Calculated properties

A15 trimolybdenum silicide | DFT-PBEsol (remark: without LO-TO splitting) | top optical phonon: 339 cm⁻¹
Na2O (space group Fm-3m), at 2.5 GPa | DFT-PBEsol (remark: without LO-TO splitting) | top optical phonon: 311 cm⁻¹
GaHPbSi (space group #156) | DFT-PBEsol (remark: without LO-TO splitting) | top optical phonon: 1153 cm⁻¹
alpha-titanium, under biaxial strain of -2.4% in the (0001) plane, other dimensions fixed | DFT-r2SCAN (remark: without LO-TO splitting) | top optical phonon: 198 cm⁻¹
ordered Zn₀.₅Cd₀.₅Se₀.₅Te₀.₅ (space group #25) | DFT-PBEsol (remark: without LO-TO splitting) | top optical phonon: 184 cm⁻¹
ordered Hg₀.₅Zn₀.₅S₀.₅Se₀.₅ (space group #156) | DFT-PBEsol (remark: without LO-TO splitting) | top optical phonon: 273 cm⁻¹
D022 tantalum trialuminide, under biaxial strain of -1.2% in the (110) plane | EAM (force field) (remark: without LO-TO splitting) | top optical phonon: 296 cm⁻¹
SrZnSbF (space group P4/nmm) | PET-OMAD-S (machine-learned potential) (remark: without LO-TO splitting) | top optical phonon: 254 cm⁻¹
Hf2CP (space group P-3m1) | DFT-PBEsol (remark: without LO-TO splitting) | top optical phonon: 538 cm⁻¹
FeB-type titanium monosilicide (space group #62) | PET-OMAD-S (machine-learned potential) (remark: without LO-TO splitting) | top optical phonon: 457 cm⁻¹
AgMgSn (space group #216) | DFT (LDA) (remark: without LO-TO splitting) | top optical phonon: 204 cm⁻¹
B₆P (boron subphosphide) (space group #166) | DFT-PBEsol (remark: without LO-TO splitting) | top optical phonon: 1059 cm⁻¹
chalcopyrite zinc tin diphosphide | DFT-PBEsol (remark: without LO-TO splitting) | top optical phonon: 350 cm⁻¹
CrB-type nickel monoboride | DFT-r2SCAN (remark: without LO-TO splitting) | top optical phonon: 796 cm⁻¹
Sn (elemental tin) (space group #194) | PET-OMAD-S (machine-learned potential) (remark: without LO-TO splitting) | top optical phonon: 182 cm⁻¹ [measured: Sn (β-Sn, I41/amd): highest zone-centre phonon = 132.5 cm⁻¹ (Γ5 mode, neutron scattering)]
N₃TiVZr (space group #107) | DFT-PBEsol (remark: without LO-TO splitting) | top optical phonon: 663 cm⁻¹